With DFT-HSE06, we obtain for Cs2ReCl6 (Fm-3m) a computed largest energy gap near the Fermi level of 2.908 eV, a computed energy separation between the highest filled and lowest empty states of 2.908 eV and a maximum atom-resolved spin moment of 2.596 Bohr magnetons.
With PBE+U, we obtain for a Sb_Ti center (site 2 of 2) in monoclinic HfZrTi2O8 (No. 6) (on 1 of 4 sublattice sites) a computed largest energy gap near the Fermi level of 1.898 eV and a computed energy separation between the highest filled and lowest empty states of 0.463 eV.
Calculations on rhombohedral Hf9Si9C17P (No. 160) with SCAN yield a computed largest energy gap near the Fermi level of 1.387 eV and a computed energy separation between the highest filled and lowest empty states of 0.000 eV.
With HSE06@PBE, we obtain for a neutral Vac_S center (site 3 of 5) in trigonal Cd3Zn3S5Se (No. 156) (supercell size: 36 atoms) a computed largest energy gap near the Fermi level of 1.924 eV and a computed energy separation between the highest filled and lowest empty states of 1.924 eV.
Calculations on a neutral Al_Cu center in 2H-copper aluminum dioxide (biaxial ε_∥ = -2.4% on (0001), 32 atoms/cell) with DFT-r2SCAN yield a computed largest energy gap near the Fermi level of 0.751 eV and a computed energy separation between the highest filled and lowest empty states of 0.000 eV.
Calculations on a Bi_Ge center in orthorhombic ordered Sn0.5Ge0.5O2 (No. 65) (on 1 of 4 sublattice sites) with DFT-PBE yield a computed largest energy gap near the Fermi level of 0.515 eV and a computed energy separation between the highest filled and lowest empty states of 0.000 eV.
With HSE06@PBE, we obtain for a C_N center (site 1 of 2) in orthorhombic magnesium silicon nitride (No. 33) (on 1 of 16 sublattice sites) a computed largest energy gap near the Fermi level of 3.391 eV, a computed energy separation between the highest filled and lowest empty states of 1.586 eV, a total magnetization of the cell of 1 Bohr magnetons and a maximum atom-resolved spin moment of 0.194 Bohr magnetons. As measured, undoped MgSiN2 (Pna21) has a band gap of 5.6 eV (X-ray emission and absorption).
Calculations on a neutral P_Al center in orthorhombic aluminum monophosphide (AlP) (No. 44) (biaxial ε_∥ = +0.8% on (110), 32 atoms/cell) with HSE06@PBE yield a computed largest energy gap near the Fermi level of 1.192 eV and a computed energy separation between the highest filled and lowest empty states of 0.519 eV. Measurements on undoped AlP (F-43m) find a band gap of 2.45 eV (300 K, indirect).